[PBE] MnV2N3 [R-3m]: ρ_calc = 6.49 g/cm^3, energy above the convex hull of competing phases = 61 meV per atom, cohesive energy E_c = 5.90 eV atom⁻¹, electronic DOS g(E_F) = 0.38 per eV per atom
[r²SCAN+rVV10] VI2Br [#12] (remark: the magnetic order is undecided): maximum magnetic moment on an individual atom = 1.91 Bohr magnetons, μ_0M_s = 0.18 T, energy gain of the FM state over the most stable alternative spin configuration = 0.0 meV per magnetic atom